{"formula": "amorphous Sn56Si23In21 oxide", "xc": "r2SCAN+rVV10", "remark": "a learned potential made the glass", "harmonic specific heat at 500 K [J/(g K)]": 0.492, "harmonic specific heat at 600 K [J/(g K)]": 0.512}
{"formula": "a-Si42.86N57.14", "case": "copper interstitial", "xc": "DFT-HSE06", "remark": "this method failed its lab check in oxides; a learned potential made the glass", "standard deviation of the (+1/0) charge transition level above the VBM across sites [eV]": 0.44, "standard deviation of the (0/-1) charge transition level above the VBM across sites [eV]": 0.37, "standard deviation of the (+1/-1) charge transition level above the VBM across sites [eV]": 0.40}